Calculated properties

trigonal Mg3CdZn4S8 (P3m1, no. 156); r²SCAN; m_h* (harmonic average over directions): 0.669 m0
trigonal Li2BaTe2 (P-3m1, no. 164); PBEsol; m_h* (harmonic average over directions): 0.421 m0; shear modulus (VRH average): 17.33 GPa; Hill Young's modulus E_H: 43.29 GPa; C11: 49.21 GPa; C12: 14.35 GPa
trigonal Sr2SnSe3 (P-3m1, no. 164); PBEsol; m_h* (harmonic average over directions): 0.439 m0; shear modulus (VRH average): 27.93 GPa; Hill Young's modulus E_H: 70.29 GPa; C11: 82.20 GPa; C12: 24.72 GPa
tetragonal In5P2As3 (I-4m2, no. 119); r2SCAN+D3(BJ)-ATM; m_h* (harmonic average over directions): 0.094 m0
BaPbSe2 (R-3m); optB88-vdW; m_h* (harmonic average over directions): 0.374 m0
Cd2HgZnS4 (Pmm2); PBEsol; m_h* (harmonic average over directions): 0.248 m0; shear modulus (VRH average): 20.22 GPa; Hill Young's modulus E_H: 54.92 GPa; ω_max(Γ) of the simulation cell: 306.4 cm^-1; isotropic Poisson ratio (VRH): 0.358; aggregate compressional wave velocity V_P: 4.074 km/s
monoclinic InBiSb2O6 (Pc, no. 7); r²SCAN (remark: doubtful); m_h* (harmonic average over directions): 3.061 m0
monoclinic Zr2SnS6 (C2/m, no. 12); r2SCAN+rVV10; m_h* (harmonic average over directions): 0.920 m0
Ag3NbS2Te2 (C2); PBEsol (remark: doubtful: the gap is so narrow that the bands may be inverted); m_h* (harmonic average over directions): 0.652 m0
Pb3CdSe2Te2 (R3m); LDA; m_h* (harmonic average over directions): 0.253 m0
tetragonal SrPbN2 (I-42d, no. 122); PBEsol; m_h* (harmonic average over directions): 0.332 m0
tetragonal RbMg4P2As (P4/mmm, no. 123); LDA; m_h* (harmonic average over directions): 0.862 m0; shear modulus (VRH average): 16.76 GPa; Hill Young's modulus E_H: 42.89 GPa; C11: 92.40 GPa; C12: 15.08 GPa
CaMgSn2O6 (Imm2); MGGAC (remark: doubtful); m_h* (harmonic average over directions): 1.859 m0
MgGeN2 (R-3m); r²SCAN; m_h* (harmonic average over directions): 0.685 m0
cubic InMgF3 (Pm-3m, no. 221); mBJ; m_h* (harmonic average over directions): 1.570 m0
monoclinic CdSn2IBr5 (Cm, no. 8); rVV10 (remark: doubtful); m_h* (harmonic average over directions): 1.057 m0
orthorhombic CsYLuF7 (Amm2, no. 38); r²SCAN (remark: doubtful); m_h* (harmonic average over directions): 6.600 m0
Hf3S3Se2Te (R3); r2SCAN+D3(BJ)-ATM+SOC; m_h* (harmonic average over directions): 0.268 m0
orthorhombic YSO (Cmce, no. 64); PBEsol; m_h* (harmonic average over directions): 0.584 m0; shear modulus (VRH average): 54.99 GPa; Hill Young's modulus E_H: 141.6 GPa; isotropic Poisson ratio (VRH): 0.288; aggregate compressional wave velocity V_P: 6.261 km/s
ZnIn3AsS4 (P1); r2SCAN+D4; m_h* (harmonic average over directions): 0.441 m0
Cu3ScAl2O6 (C2/m); LDA (remark: doubtful); m_h* (harmonic average over directions): 3.322 m0
NaHgBiBr3Cl3 (P1); r2SCAN+D4; m_h* (harmonic average over directions): 2.037 m0
monoclinic GeSSe (Cc, no. 9); optB88-vdW (remark: doubtful); m_h* (harmonic average over directions): 0.673 m0
orthorhombic GaAl2P2Sb (Imm2, no. 44); LAK (remark: doubtful); m_h* (harmonic average over directions): 0.260 m0